DFT results

β-Si$_3$N$_4$ (P6$_3$/m), O–C complex (O$_\text{N}$–C$_\text{Si}$), charge -1, C1 symmetry | PBEsol at r2SCAN's lattice | average distance between the defect C atom and 3 neighboring N atoms 1.502 Å | average distance between the defect O atom and 2 neighboring Si atoms 1.643 Å